Q: What does rev-vdW-DF2//r2SCAN+rVV10 give for the etch step (*O)3Si(OH) + H2O(g) + H2O(g) → (*O)2Si(OH)2 + *OH + H2O(g) (H2O breaking the Si-O back bond, with a second H2O as the proton's relay) on amorphous SiO₂ with a surface OH density of 4.1 nm⁻² (initial d(Si-O) = 1.60, 1.63, 1.64, 1.64 Å at the reacting Si, 1.64 Å bond broken, cell area 1.45 nm²) (remark: not checked against measurements; a better way to the gas may need less; one patch of a glass that a learned potential made; one site of one small amorphous model; the surface is metastable, as it has a lower form)?
A: The desorption energy of the gaseous product is 0.39 eV.

Q: What does rev-vdW-DF2//r2SCAN+rVV10 give for the etch step (*N)2(*NH)SiF + HF(g) + HF(g) → (*N)(*NH)SiF2 + *NH + HF(g) (HF breaking the Si-N back bond (to *N), with a second HF as the proton's relay) on β-Si₃N₄(0001) surface with 6.0 OH groups and 6.0 NH groups per nm² (simulation cell of 1.50 nm²) (remark: not checked against measurements; a better way to the gas may need less; the surface is metastable, as it has a lower form)?
A: The desorption energy of the gaseous product is 0.24 eV.

Q: What does r2SCAN+rVV10 give for the reaction PH3(g) + Cl* → PH2* + HCl(g) (exchange with a surface group; the two bonds swap partners) at a surface Si atom on Cl/Si(001)-(2×1) (A = 2.36 nm² per surface cell) (remark: not checked against measurements; includes a rearrangement after desorption)?
A: The desorption energy of the gaseous product is -0.25 eV.

Q: What does HSE06-D3(BJ)//r2SCAN+rVV10 give for the reaction O-H* + Hf(NMe2)4 → O-Hf(NMe2)3* + HNMe2 (first ligand exchange) on monoclinic HfO₂(-111) ALD starting surface with 2.3 terminal hydroxyls and 2.3 bridging hydroxyls (OH) per nm² (A = 1.31 nm² per surface cell) (remark: not checked against measurements; includes a rearrangement after desorption)?
A: The desorption energy of the gaseous product is -0.21 eV.